- clean β-Si3N4(10-10) surface, C atom (bonded to 3 H and Si; C-Si 1.83 Å; one of 2 alike) of intact adsorbed SiMe3Cl, surface concentration Γ = 0.76 nm⁻²: r2SCAN+rVV10 (remark: at best metastable, as a reacted form is lower) shortest bond length C-H 1.09 Å, longest bond length C-H 1.10 Å, height above the adsorbate-free surface's top heavy atom 3.1 Å
- hydroxylated α-Al2O3(0001) surface with 15.3 bridging OH groups per nm², C atom (in a molecule with no bond to the surface; bonded to 2 H, C and Ru; one of 2 alike) of intact adsorbed (2,4-dimethylpentadienyl)(ethylcyclopentadienyl)ruthenium, surface concentration Γ = 0.73 nm⁻²: r2SCAN+rVV10 shortest bond length C-H 1.08 Å, longest bond length C-H 1.09 Å, bond length C-C 1.43 Å, bond length C-Ru 2.19 Å, height above the adsorbate-free surface's top heavy atom 3.1 Å
- clean (100) surface of TiN, C atom (in C2H5; bonded to 3 H and C) of the adsorbed product of the step AlEt3 → AlEt2* + Et*, surface concentration Γ = 0.86 nm⁻²: r2SCAN+rVV10 (remark: the product may have lower forms) shortest bond length C-H 1.09 Å, longest bond length C-H 1.11 Å, bond length C-C 1.52 Å, height above the adsorbate-free surface's top heavy atom 2.8 Å